First-principles data

* LaCuO2 (P63/mmc): WC lowest ω_opt(Γ) (< 0 if imaginary) 31.47 cm⁻¹
* TaNb2Ru3Ni3Cu3 (P-1): r²SCAN volume 13.2 Å³ per atom
* ordered Cs0.5K0.5NbO3 (R3m): PBEsol low-frequency dielectric constant 21.4
* copper indium oxide (Pna21): optB88-vdW (remark: doubtful: it includes the strain energy of another functional's geometry) formation energy from the elements -1.09 eV/atom